First-principles data

At the TASK on r2SCAN+rVV10 geometries level, 2H-MoS2 (space group P63/mmc) with Sn replacing 4.17% of the Mo atoms (7.7×10²⁰ cm⁻³) (bulk vdW solid, neutral dopant array, undoped-host lattice parameters from r2SCAN+rVV10, site point group mm2, SOC off) (remark: not checked against measurements; another form is close in energy, and other methods may prefer it; its carriers are neither clearly free nor bound) shows an energy of the conduction valley at K relative to the valley between Γ and K (undoped host) of -0.072 eV and a change on doping in the energy of the conduction valley at K relative to the valley between Γ and K of 0.054 eV.